Calculated properties

## Ti6GaSn2 in P-62m
DFT (r2SCAN) results
theoretical density: 6.02 g cm⁻³